Simulation summary

We ran RPBE ΔSCF on r2SCAN+rVV10 geometries on an S atom (bonded to C, and to Ir of the surface) of intact adsorbed COS on Ir(111)-(2×2) with 0.25 ML of O in fcc sites (areal coverage of 0.98 per square nanometer) (remark: its lab check passed, but had no case like this; at best metastable, as a reacted form is lower) and found that its Fermi-referenced S 2p3/2 XPS binding energy calibrated to a single measured peak is 161.29 eV.

When an S atom (in F2S; bonded to 2 F, and to 2 Si of the surface) of reacted SF4 (split into F2S (on Si) and 2 × F (on Si)) on (2×1)-reconstructed Si(100) surface with each dimer atom capped by one H (areal coverage of 0.85 per square nanometer) is calculated with PBEsol ΔSCF on r2SCAN+rVV10 geometries (remark: its lab check passed, but had no case like this; other products may be lower; less sure, as electrons probably drifted into a level that the hole pulls down), the E_B(S 2p3/2) (adsorbate-free surface E_vac = 0, calibrated to one experimental line) is 168.91 eV.

We ran PBEsol ΔSCF on r2SCAN+rVV10 geometries on an S atom (in OS; bonded to O, and to 2 Ru of the surface) of reacted SOCl2 (split into OS (on Al and Ru) and 2 × Cl (on Al and Ru)) on clean (110)-oriented RuAl surface (areal coverage of 1.00 per square nanometer) (remark: its lab check passed, but had no case like this; other products may be lower) and found that its Fermi-referenced S 2p3/2 XPS binding energy calibrated to a single measured peak is 163.11 eV.

When an S atom (bonded to 3 O and C) of intact adsorbed MeSO3H on adsorbate-free Mo(110) (areal coverage of 0.89 per square nanometer) is calculated with r2SCAN ΔSCF on r2SCAN+rVV10 geometries (remark: its lab check passed, but had no case like this; at best metastable, as a reacted form is lower), the Fermi-referenced S 2p3/2 XPS binding energy calibrated to a single measured peak is 169.55 eV.

When an S atom (in F3S; bonded to 3 F, and to Rh of the surface) of reacted SF6 (split into F3S (on Rh) and 3 × F (on Rh)) on adsorbate-free Rh(111) (areal coverage of 1.01 per square nanometer) is calculated with RPBE ΔSCF on r2SCAN+rVV10 geometries (remark: its lab check passed, but had no case like this; other products may be lower), the Fermi-referenced S 2p3/2 XPS binding energy calibrated to a single measured peak is 167.40 eV.

When an S atom (bonded to 2 C, and to Hf of the surface) of intact adsorbed thiophene on hydroxylated (-111) face of monoclinic-phase HfO2 bearing 2.3 terminal and 2.3 bridging OH groups per square nanometer (areal coverage of 0.76 per square nanometer) is calculated with PBEsol ΔSCF on r2SCAN+rVV10 geometries (remark: its lab check passed, but had no case like this), the E_B(S 2p3/2) (adsorbate-free surface E_vac = 0, calibrated to one experimental line) is 169.38 eV.

When an S atom (in CHOS; bonded to C, and to 3 Ru of the surface) of reacted COS (turned into CHOS (with H from the slab, on Ru)) on 1 ML H(fcc)/Ru(0001) (areal coverage of 0.99 per square nanometer) is calculated with r2SCAN ΔSCF on r2SCAN+rVV10 geometries (remark: its lab check passed, but had no case like this; other products may be lower), the Fermi-referenced S 2p3/2 XPS binding energy calibrated to a single measured peak is 162.20 eV.

When an S atom (in a molecule with no bond to the surface; bonded to 3 O and C) of intact adsorbed MeSO3H on OH-terminated amorphous SiO2 (4.1 OH nm⁻²) (areal coverage of 0.69 per square nanometer) is calculated with PBEsol ΔSCF on r2SCAN+rVV10 geometries (remark: its lab check passed, but had no case like this; one small patch, and a learned potential made the glass; the surface is metastable, as it has a lower form), the E_B(S 2p3/2) (adsorbate-free surface E_vac = 0, calibrated to one experimental line) is 173.92 eV.